| crystal | space group | case | theory | remark | result |
|---|---|---|---|---|---|
| intermetallic CoAg2Cu5 | P3m1 | - | EAM (force field) | - | cell volume per atom 13.4 A^3/atom |
| ordered Mg2Si0.5Ge0.5 | P4/mmm | +3% uniaxial strain along [100], other dimensions held | DFT-PBE | - | mean nearest-neighbour (NN) spacing 2.769 angstrom; shortest Ge–neighbor distance in the first coordination shell 2.774 angstrom; longest Ge–neighbour distance in the first coordination sphere 2.822 angstrom |
| yttrium scandium indium nitride Y2Sc2InN5 | I4/mmm | - | DFT-PBE | - | reciprocal of the direction-averaged inverse hole effective mass 0.390 m_0 |
| Ta4Ge3C | Pm | - | DFT-PBE | - | volumetric mass density 12.04 g/cm3; mean nearest-neighbour (NN) spacing 2.367 angstrom; a 7.091 angstrom; lattice parameter b 2.927 angstrom; cell length c 7.145 angstrom; lattice angle β of the conventional cell 117.5 deg |
| magnesium cadmium oxide Mg4Cd3O7 | R-3m | - | DFT-PBE | - | reciprocal of the direction-averaged inverse hole effective mass 1.164 m_0 |
| PbSiGe2 | P-4m2 | - | rVV10 | - | enthalpy of formation 0.23 eV per atom |
| w-BN | - | -0.8% biaxial strain in the (11-20) plane | DFT-PBEsol | - | CBM effective mass 0.41 m_0 |
| ordered Ge0.75Si0.25 | R3m | - | GFN1-xTB (tight binding) | doubtful: the gap is so narrow that the bands may be inverted | reciprocal of the direction-averaged inverse hole effective mass 0.106 m_0 |
| Cd2Zn2SSeTe2 | Pmm2 | - | Stillinger-Weber (force field) | - | cell volume per atom 27.2 A^3/atom |
| intermetallic Fe2PtPd | Pmmm | - | rSCAN | - | D(E) averaged from about 0.2 eV below to about 0.2 eV above E_F 0.601 states/eV per atom; Fermi velocity averaged over the Fermi surface 4.902 10⁵ m/s; electron spin polarization in an energy window around E_F -52.41 %; maximum local spin moment 3.176 Bohr magnetons |
| calcite-type VBO3 | - | spins ferromagnetic | vdW-DF-C09 | - | D(E) averaged from about 0.2 eV below to about 0.2 eV above E_F 0.403 states/eV per atom; electron spin polarization in an energy window around E_F 100 %; maximum local spin moment 1.893 Bohr magnetons |
| SnWO5 | I4mm | - | DFT (LDA) | doubtful | reciprocal of the direction-averaged inverse hole effective mass 1.478 m_0 |
| intermetallic RhCoPt2 | C2/m | +2% uniaxial strain along [001] | DFT-PBE | - | net spin moment 0.81 μ_B/atom |
| SnSi5C6 | P3m1 | - | DFT-PBEsol | - | reciprocal of the direction-averaged inverse hole effective mass 0.608 m_0 |
| intermetallic MnFeCo3Pd3 | Pmmm | +4.5% shear strain between [100] and [001] | DFT (LDA) | - | D(E) averaged from about 0.2 eV below to about 0.2 eV above E_F 1.274 states/eV per atom; electron spin polarization in an energy window around E_F -3.02 %; maximum local spin moment 2.847 Bohr magnetons; E_strained − E_unstrained 10.68 meV/atom; shear stress 6.348 GPa |
| Ruddlesden–Popper Ir2Sr3O7 | Ccce | - | DFT (r2SCAN) | - | longest O–neighbour distance in the first coordination sphere 2.035 angstrom |
| PbRuO3 | Pm-3m | at 10 GPa | DFT-PBE | - | Fermi-level density of states 0.564 states/eV per atom; electron spin polarization in an energy window around E_F -7.12 %; maximum local spin moment 0.928 Bohr magnetons |
| Al2Zr4SbP | Pm | +1.5% biaxial strain in the (001) plane | DFT-PBEsol | - | calculated E_g 0.00 eV |
| bismuth aluminum oxide BiAlO3 | R3m | -2% biaxial strain in the (0001) plane | DFT-PBE | - | strain along the (0001) plane normal 0.510 % |
| Ti2Sn2S7Se | P3m1 | - | PBE+D3(BJ) | - | calculated E_g 0.00 eV |
| SnSi7 | Pm | - | DFT-PBE | - | volumetric mass density 2.964 g/cm3; mean nearest-neighbour (NN) spacing 2.391 angstrom; a 6.532 angstrom; lattice parameter b 3.944 angstrom; cell length c 6.857 angstrom; lattice angle β of the conventional cell 90.01 deg |
| platinum zinc oxide PtZnO2 | P4/nmm | -1.5% biaxial strain in the (001) plane | SCAN | doubtful | CBM effective mass 0.27 m_0 |
| molybdenum rhenium sulfide Mo3ReS8 | P-6m2 | -1.5% biaxial strain in the (0001) plane | GFN1-xTB (tight binding) | doubtful: it relaxed to a cell whose proportions differ from the given one's by over 8% | D(E) averaged from about 0.4 eV below to about 0.4 eV above E_F 0.219 states/eV per atom; E_strained − E_unstrained 4.918 meV/atom; mean in-plane stress σ_∥ (positive = tensile) -3.002 GPa |
| tantalum tungsten molybdenum carbide TaW2Mo2C5 | P3m1 | at 3 GPa | PW91 | - | D(E) averaged from about 0.2 eV below to about 0.2 eV above E_F 0.284 states/eV per atom |
| Mg2GeZnO4 | R3m | - | hybrid DFT (HSE06) | - | calculated min. direct gap 3.220 eV |
| SnHgCO | R3m | +1.8% shear strain between [1-100] and [0001] | DFT (r2SCAN) | - | calculated E_g 0.00 eV |
| ZrRu6Ge3Si3 | P-6m2 | - | DFT-PBEsol | - | cell volume per atom 14.7 A^3/atom |
| calcium germanide Ca2Ge | P6_3/mmc | at 2 GPa | DFT-PBEsol | - | (V − V_0)/V_0 -4.522 % |
| lithium silver manganese oxide Li3AgMn2O6 | C2/m | - | PBE+U | - | maximum local spin moment 3.340 Bohr magnetons |
| palladium nickel germanide PdNi3Ge4 | Pm | at 10 GPa | DFT-PBEsol | - | Fermi-level density of states 0.248 states/eV per atom |
| Fe3Pb | Fm-3m | - | DFT-PBEsol | - | net spin moment 1.73 μ_B/atom |
| gadolinium scandium oxide GdScO3 | Pnma | -0.8% uniaxial strain along [010] | DFT-PBEsol | - | net spin moment 1.40 μ_B/atom |